When BaPb2(CO3)2F2 (R-3m) is calculated with r2SCAN+rVV10, the linear pressure coefficient of E_g is -16.7 meV/GPa, the calculated bandgap volume deformation potential α_V is 0.91 eV, the calculated volume deformation potential of the minimum direct band gap is 1.20 eV and the bulk modulus is 54.4 GPa. When LiAcPu2N4 (Cmcm, #63) is calculated with hybrid DFT (HSE06), the calculated minimum direct band gap is 0.50 eV. We ran r2SCAN+rVV10 on Cr4TiTe8 (P-3m1, #164) (remark: metallic, and in good metals electrons carry most of the heat) and found that its B/G is 1.52, its speed of longitudinal sound waves is 3.82 km/s, its sound velocity v_T (shear mode) is 2.26 km/s, its average speed of sound is 2.51 km/s, its Debye temperature is 254 K and its minimum phonon thermal conductivity is 0.54 W/(m K). We ran DFT (r2SCAN) on Zr3Ni6Si5 (Pmmn, #59) and found that its ρλ along the worst axis is 56.3 ×10⁻¹⁶ Ω m². When Ba2Pt4Zn3Ga (P-4m2, #115) is calculated with DFT (r2SCAN), the spectral reflectance R(λ) at 450 nm is 45 %, the spectral reflectance R(λ) at 550 nm is 57 %, the spectral reflectance R(λ) at 633 nm is 63 % and the spectral reflectance R(λ) at 650 nm is 64 %. We ran r2SCAN+rVV10 on C16H17CuNO4S (P-1, #2) and found that its hole eff. mass (22° from [111]) is 3.3 m0, its hole eff. mass (18° from [1−10]) is 12 m0 and its hole eff. mass (9° from [10−1]) is 24 m0. When SrAu6Ge4 (I-42m, #121) is calculated with DFT (r2SCAN), the spectral width of the hyperbolic regime is 0.00 eV and the ⟨ε_2^inter⟩ (800–2500 nm) is 62. We ran DFT (r2SCAN) on TiAuSi2 (Cmcm, #63) and found that its main component V_zz of the EFG tensor at Ti is -2.61 ×10²¹ V/m², its Ti quadrupolar asymmetry parameter η_Q is 0.42, its magnitude of the Ti quadrupole coupling constant is 15.6 MHz and its frequency of the uppermost Ti NQR line is 3.29 MHz. We ran DFT (r2SCAN) on Ag4AlSn (P4/mmm) and found that its 4d orbital population per Ag atom (occupied states) is 9.8, its mean energy of the filled silver 4d states measured from the Fermi level is -5.43 eV, its 3p orbital population per Al atom (occupied states) is 2.6, its mean energy of the filled aluminum 3p states measured from the Fermi level is -4.13 eV, its 5s orbital population per Sn atom (occupied states) is 1.6 and its mean energy of the filled tin 5s states measured from the Fermi level is -7.04 eV. When melilite-type Gd2Be2GeO7 is calculated with DFT (r2SCAN), the shear modulus of elasticity is 85.6 GPa, the Young's modulus is 219 GPa, the negative ratio of transverse to axial strain is 0.28, the crystal density is 6.39 g cm⁻³, the bulk modulus is 163 GPa and the universal anisotropy index A^U is 0.07. We ran r2SCAN+U on KWF6 (Immm, #71) and found that its d_NN(W–F) is 1.89 angstrom and its d_NN(K–F) is 2.61 angstrom. When C10H8CuN2O6V2 (P-1) is calculated with hybrid DFT (HSE06), the calculated bandgap energy is 3.39 eV. When YSc2IrO8 (Cmmm) is calculated with hybrid DFT (HSE06), the calculated minimum direct band gap is 0.81 eV. When Tl2ErInI6 (R3, #146) is calculated with r2SCAN+rVV10, the ΔE_f is -0.99 eV atom⁻¹. We ran r2SCAN+rVV10 on recoil-free γ-ray resonance absorption by antimony-121 in SrAgSb (P63/mmc, #194) and found that its δ(Sb) relative to InSb is 1.71 mm/s, its Sb quadrupole interaction eQV_zz is 5.50 mm/s, its main component V_zz of the EFG tensor at Sb is -12.6 ×10²¹ V/m² and its Sb quadrupolar asymmetry parameter η_Q is 0.00. When holmium diboride (HoB2) (P6/mmm, #191) is calculated with DFT (r2SCAN) (remark: metallic, and in good metals electrons carry most of the heat), the electronic heat conductivity λ_e at 300 K by the Wiedemann–Franz–Lorenz law is 52 W/(m K), the B/G is 1.06, the speed of longitudinal sound waves is 6.73 km/s, the sound velocity v_T (shear mode) is 4.35 km/s, the average speed of sound is 4.78 km/s, the Debye temperature is 623 K and the minimum phonon thermal conductivity is 1.7 W/(m K). We ran DFT (r2SCAN) on CaAuInGa (C2/m, #12) and found that its d_NN(Au–Ga) is 2.68 angstrom, its d_NN(In–Ga) is 2.85 angstrom and its d_NN(Ca–Au) is 3.05 angstrom. We ran DFT (r2SCAN) on CaZn2Si2 (P4/nmm, #129) and found that its 3d orbital population per Zn atom (occupied states) is 9.9, its mean energy of the filled zinc 3d states measured from the Fermi level is -8.13 eV, its 3p orbital population per Si atom (occupied states) is 3.8 and its mean energy of the filled silicon 3p states measured from the Fermi level is -3.44 eV. We ran DFT (r2SCAN) on Sr2RhIr3Ge4 (P-4m2, #115) and found that its 4p orbital population per Ge atom (occupied states) is 2.9 and its mean energy of the filled germanium 4p states measured from the Fermi level is -3.85 eV. We ran DFT (r2SCAN) on α-TiPd and found that its average Bader volume of Ti is 10.8 Å3 and its average Bader volume of Pd is 20.2 Å3. We ran r2SCAN+rVV10 shifted to the HSE06 gap on C13H13BrO3 (Cc, #9) and found that its refractive index at 589 nm in a direction 14° from the a axis is 1.74, its refractive index at 589 nm at 26° to the c axis is 1.76 and its refractive index n_b at 589 nm is 1.81. When FePd2Pt3 (Cmmm, #65) is calculated with DFT (r2SCAN), the 3d orbital population per Fe atom (occupied states) is 6.4, the mean energy of the filled iron 3d states measured from the Fermi level is -4.05 eV, the 4d orbital population per Pd atom (occupied states) is 9.3, the mean energy of the filled palladium 4d states measured from the Fermi level is -2.83 eV, the 5d orbital population per Pt atom (occupied states) is 9.0 and the mean energy of the filled platinum 5d states measured from the Fermi level is -3.33 eV. When Ca3Au2Al7 (R-3m) is calculated with DFT (r2SCAN), the spectral reflectance R(λ) at 450 nm is 57 %, the spectral reflectance R(λ) at 550 nm is 58 %, the spectral reflectance R(λ) at 633 nm is 63 % and the spectral reflectance R(λ) at 650 nm is 63 %. We ran DFT (r2SCAN) on K3NaZr2O6 (C2/m, #12) and found that its energy offset between the first and second valence bands is 0.01 eV.